DFT results

α-Al2O3 in R-3c, N on O's site next to Zr on Al's site, charge -1, spin 1/2, about C1 symmetry / PBEsol on HSE06 geometries / total spin population on the Al atoms: 0.06 electrons / total spin population on the N atoms: 0.00 electrons / total spin population on the O atoms: 0.30 electrons / total spin population on the Zr atoms: 0.64 electrons
wurtzite AlN in P63mc, Cr on Al's site, charge 0, spin 3/2, about Cs symmetry / DD-PBE0 on HSE06 geometries / total spin population on the Al atoms: 0.09 electrons / total spin population on the Cr atoms: 2.79 electrons / total spin population on the N atoms: 0.11 electrons